Calculated properties

We ran PBEsol on cubic RuCuAl in F-43m and found that its calculated highest occupied to lowest unoccupied eigenvalue gap is 0.041 eV.
We ran PBE on the (111) surface of δ-TiH2 in Fm-3m (7.7 Å film) and found that its slab thickness d between the centres of the outermost atoms is 6.864 Å and its separation of the closest pair of atoms is 1.908 Å.